DFT results

crystal	symmetry	case	functional	remark	result
amorphous In-Zn-O with In:Zn = 1:1	-	In atom (bonded to 5 O; to 6 O without the defect; 2.75 Å from the defect) at interstitial H (charge -1; as a hydroxyl; nearest metals Zn at 2.7 Å, In at 2.7 Å, In at 2.8 Å, Zn at 2.8 Å and In at 3.0 Å)	r2SCAN	such values missed their lab check, which had only other elements; a learned potential made the glass; it may ionize in a larger cell; metals trap two of the electrons, and in HSE06 such forms are almost never as stable as charge +1; includes a lasting rearrangement of the glass	nuclear quadrupole interaction constant C_Q(¹¹⁵In) -328 MHz; EFG asymmetry parameter η 0.87
zinc blende Al0.67Sc0.33N with Hf on 12.5% of the cation sites and compensating vacancies on 4.17% of the cation sites	-	stress-free, one quasi-random Al24Sc16Hf6N48 cell	r2SCAN+rVV10	-	cell volume divided by the number of cation sites 24.64 Å^3
aqueous species CaF(H2O)7⁺	-	eight-coordinate dodecahedral, singlet spin state	ωB97M-V/SMD//B3LYP-D4 with no outer waters	-	Ca partial atomic charge (IAO) 1.77 e; net charge on the F ligand from IAO population analysis -0.80 e; average IAO charge per water ligand 0.00 e; net atomic charge of the most positive H from IAO population analysis 0.429 e
amorphous In-Ga-O with In:Ga = 1:1	-	O atom (neighbours Ga at 1.84 Å (which has 4 O), In at 2.16 Å (3 O), In at 2.17 Å (5 O); 3.11 Å from the defect) at interstitial H (charge 0; as a hydroxyl; nearest metals Ga at 2.4 Å, Ga at 2.6 Å, In at 2.7 Å, In at 2.8 Å and Ga at 2.8 Å)	LAK on r2SCAN geometries	a learned potential made the glass; this form is never the stable one in HSE06	s-projected atomic spin population (PAW sphere) 0.005 electrons; p component of the local spin magnetization in the PAW sphere 0.063 electrons
Mo3Si	Pm-3n	randomly placed Mo vacancies, 6.2 per 100 lattice sites, or 8% of the Mo sites	PBEsol	-	typical spacing from one silicon atom to the closest other silicon atom 4.09 Å; typical nearest-neighbor distance from Si to Mo 2.61 Å; typical spacing from one molybdenum atom to the closest other molybdenum atom 2.42 Å
La-doped m-Hf0.5Zr0.5O2 (P21/c), 6.25 cat% La, with 1.56% compensating O vacancies	-	on a (111) polar-phase template at +2% epitaxial strain, in its own energetically favored orientation, one Hf15Zr15La2O63 quasirandom configuration	r2SCAN+rVV10	-	effective coordination number of La 6.1; mean bond length at La sites 2.373 Å; effective coordination number of Hf 6.6; mean bond length at Hf sites 2.126 Å; effective coordination number of Zr 6.6; mean bond length at Zr sites 2.138 Å
wurtzite AlN with Ca on 12.5% of the cation sites and Zr on 12.5% of the cation sites	-	stress-free, one quasi-random Al36Ca6Zr6N48 cell	r2SCAN+rVV10	-	effective coordination number of Al 3.9; mean bond length at Al sites 1.906 Å; effective coordination number of Zr 4.0; mean bond length at Zr sites 2.070 Å; effective coordination number of Ca 4.0; mean bond length at Ca sites 2.265 Å
formation of Ir(N(CH3)2)F5 and SiH3F from IrF6 and SiH3N(CH3)2 by gas-phase ligand exchange	-	-	r2SCAN-D4//ωB97X-D3(BJ)	not checked against measurements; strong spin-orbit coupling is left out	activation enthalpy ΔH‡ at 298 K (quartet pathway, relative to isolated reactants) -11.9 kJ mol⁻¹
SiI2N(C(CH3)(NCH(CH3)2))(CH(CH3)2)* → SiIN(C(CH3)(NCH(CH3)2))(CH(CH3)2)* + I* on the Co/Si-terminated CoSi(100) surface	-	-	harmonic transition-state theory on optB88-vdW//rev-vdW-DF2	the same calculation in rev-vdW-DF2 missed its lab check on barriers; close to its periodic image, so may depend on the cell's size; no saddle, as the path falls straight to the products	log10 k_fwd (s⁻¹) at 200 °C 11.8; log10 k_fwd (s⁻¹) at 300 °C 12.0; log10 k_fwd (s⁻¹) at 400 °C 12.2; log10 k_b (s⁻¹ per site, unit coverages) at 300 °C 7.0
unsupported 8-cation-layer (010) slab cleaved from ferroelectric o-ZrO2 (Pca21)	-	c-axis polarization, 2 H2O added to each side of the slab, in-plane cell area 27 Å²	r2SCAN+rVV10	not checked against measurements	excess energy over the bulk monoclinic (P21/c) polymorph and free H2O molecules at 0 K 8.5 meV per cation; energy of the parent bulk crystal relative to the bulk monoclinic (P21/c) phase 34.8 meV per cation
Al(CH3)2Cl(ads) → Al(CH3)Cl(ads) + CH3(ads) on mixed-terminated (Al/Sc) Al3Sc(111)	-	-	harmonic transition-state theory on r2SCAN+rVV10//rev-vdW-DF2	the same calculation in rev-vdW-DF2 missed its lab check on barriers	log10 k_fwd (s⁻¹) at 200 °C 8.2; log10 k_fwd (s⁻¹) at 300 °C 8.9; log10 k_fwd (s⁻¹) at 400 °C 9.3; log10 k_b (s⁻¹ per site, unit coverages) at 300 °C 7.3; log10 of the reaction probability per incident gas molecule at 300 °C 0.0
gas-phase reaction Hf(OtBu)4 + HF → HfF(OtBu)3 + tBuOH	-	-	ωB97M-V//PBE0-D3(BJ)	not checked against measurements; the saddle lies below the separated products; the reactants first form a complex; the barrier from the reactants' complex may be much higher	single-step enthalpy barrier at 298 K from separated reactants -49.5 kJ mol⁻¹; Gibbs free energy of activation at 298 K and 1 bar (one step, relative to separated reactants) 4 kJ mol⁻¹; Gibbs free energy of activation at 500 K and 1 bar (one step, relative to separated reactants) 42 kJ mol⁻¹; Gibbs free energy of activation at 700 K and 1 bar (one step, relative to separated reactants) 79 kJ mol⁻¹
stack of α-In2Se3-type Ga2Se3 (fourfold side down), α-In2Se3-type Ga2Se3 (fourfold side up) and α-In2Se3-type Ga2Se3 (fourfold side down) (bottom to top) in AbBcA BcAaB AbBcA stacking	-	anion positions in capital letters, lowest atomic plane first	rev-vdW-DF2	not checked against measurements	E_v vs. top-surface vacuum level -6.150 eV; energy of the conduction band bottom with the top-side vacuum level set to zero -5.542 eV
wurtzite AlN co-doped with Zn (16.7% of cation sites) and Zr (16.7% of cation sites)	-	(0001)-oriented film at -2% biaxial strain, single Al32Zn8Zr8N48 special quasirandom structure, monodomain	r2SCAN+rVV10	not checked against measurements	stiffness coefficient C11 332 GPa; stiffness coefficient C12 160 GPa; stiffness coefficient C13 128 GPa; stiffness coefficient C33 315 GPa; stiffness coefficient C44 81 GPa
rearranged configuration of the OH-covered amorphous InGaZnO4 surface after exchange of 6.9 OH groups per nm² for Br	-	removal of one surface atom as ZnBr2(g), A = 1.16 nm² per surface cell	r2SCAN+rVV10	not checked against measurements; a rebuilt layer, which a real surface needn't reach; an upper bound; one patch of a glass that a learned potential made	removal energy at the easiest site found, with any ligands taken from the surface 2.74 eV
VSi2	P6222	free-standing 0.48 nm diameter [0001] nanowire, 9 atoms per repeat, as V3Si6	r2SCAN	-	broken-bond fraction of the ideal bulk-truncated structure (bulk bonds ≤ 2.99 Å) 53 %; proportion of under-coordinated atoms in the unrelaxed, as-cut geometry 100 %